DFT results

| crystal | case | functional | remark | O 1s core-level shift from the substrate line (final-state part only) [eV] |
|---|---|---|---|---|
| hydroxylated (0001) surface of wurtzite ZnO with 5.6 bridging OH groups per nm² | surface O atom (bonded to H and Zn, and to In of the adsorbate; 0.6 Å above the adsorbate-free surface's top heavy atom) beside the adsorbed product of the step O-H* + InCp → O-In* + CpH, coverage = 0.92/nm2 | r2SCAN ΔSCF on r2SCAN+rVV10 geometries | its lab check passed, but had no case like this; the slab has an unscreened polarization field; the product may have lower forms | 0.89 |